Computed values

[HISS] substitutional N on an O site near the amorphous SiO2/amorphous InGaZnO4 interface, 3.0 Å from interface 1 on the amorphous InGaZnO4 side (remark: one site in one model; a metastable level in HSE06; includes a wider rearrangement of the stack; an unsure charge correction; its depth differs with its charge; the same calculation in HSE06 missed its lab check): transition level above valence band of amorphous InGaZnO4 (+7/+6) = 2.21 eV